First-principles data

Within r2SCAN molecular dynamics, a knocked-on aluminum atom in aluminium oxide (corundum-type, single 42.8 eV recoil event in a cell of 190 atoms at 0 K, primary knock-on atom bonded to 6 O, launched ~3° off [0001] and 46° off the vector to a bonded neighbour, aimed to miss the Al atom 2.6 Å ahead by 0.1 Å) (remark: an atom ends near the limit at which its site counts as vacant) is found to have a number of aluminum vacancies remaining of 1 and a number of oxygen vacancies remaining of 0.00.

A knocked-on fluorine atom in aluminum trifluoride (α-AlF3, recoil atom with 2 Al neighbours, 176 atoms, 0 K, launched along [-0.74 -0.26 1 0.58] at 97° to the nearest bonded neighbour, passing 0.1 Å from the F atom 2.9 Å along the track, one 24.8 eV trajectory) was studied in r2SCAN molecular dynamics, where its number of aluminum vacancies remaining equals 0.00, its number of fluorine vacancies remaining equals 1, its number of displaced atoms remaining (interstitial, off-site or antisite) equals 1, its number of replacement atoms (excluding antisites) equals 1 and its final PKA displacement equals 2.9 Å.